Ni2Ga2Al (space group P-3m1), +1% biaxial strain in the (0001) plane by HSE12 → lowest q = 0 optical phonon frequency ν_opt (minus sign if imaginary) 151.3 cm⁻¹
FeRh2In (space group P4/mmm), -3% uniaxial strain along [100] by hybrid DFT (HSE06) → lowest q = 0 optical phonon frequency ν_opt (minus sign if imaginary) 134.0 cm⁻¹
ordered SrTa0.5Nb0.5F7 (space group Pm), biaxially strained by -1.5% in the (001) plane by DFT (r2SCAN) → lowest q = 0 optical phonon frequency ν_opt (minus sign if imaginary) 37.36 cm⁻¹, relative permittivity εr (electronic contribution, averaged over directions) 2.455, orientationally averaged refractive index in the long-wavelength limit 1.567
Zr2Co2FeNi (space group C2/m) by DFT (PBEsol) → lowest q = 0 optical phonon frequency ν_opt (minus sign if imaginary) 121.8 cm⁻¹
LiScCl4 (space group P2/m) by optB88-vdW → lowest q = 0 optical phonon frequency ν_opt (minus sign if imaginary) 93.67 cm⁻¹
GaAl2AsBi2 (space group P3m1) by PET-OMat-S (machine-learned potential) → lowest q = 0 optical phonon frequency ν_opt (minus sign if imaginary) 23.03 cm⁻¹, mean phonon thermal conductivity κph at a temperature of 300 K 4.737 W/m·K, lattice thermal conductivity perpendicular to the c axis at room temperature 5.470 W/m·K, κph ∥ c at room temperature 3.271 W/m·K, average κL at room temperature (isotopically pure) 4.747 W/m·K
Sc2NiAs (space group Amm2), biaxially strained by -3% in the (001) plane by DFT (PBEsol) → lowest q = 0 optical phonon frequency ν_opt (minus sign if imaginary) 138.9 cm⁻¹
Ti2MoAlN2 (space group Imm2), at 12 GPa by DFT (r2SCAN) → lowest q = 0 optical phonon frequency ν_opt (minus sign if imaginary) 152.4 cm⁻¹
V3Mo3Al2C4 (space group P3m1) by DFT (PBEsol) → lowest q = 0 optical phonon frequency ν_opt (minus sign if imaginary) 65.21 cm⁻¹, basal-plane ρe-ph at room temperature 42.33 μΩ-cm, c-axis ρe-ph at room temperature 325.2 μΩ-cm, total EPC strength λ 0.617, conduction-electron mean free path at room temperature 2.501 nm
Ti4TaCu3 (space group P4/mmm) by hybrid DFT (HSE06) (remark: doubtful: it relaxed to a cell whose proportions differ from the given one's by over 8%) → lowest q = 0 optical phonon frequency ν_opt (minus sign if imaginary) 60.39 cm⁻¹
InNbCu4 (space group F-43m) by DFT (PBEsol) → lowest q = 0 optical phonon frequency ν_opt (minus sign if imaginary) 90.29 cm⁻¹
Hf2NbAg (space group P4/mmm) by PET-MAD-S 1.6 (machine-learned potential) → lowest q = 0 optical phonon frequency ν_opt (minus sign if imaginary) 91.41 cm⁻¹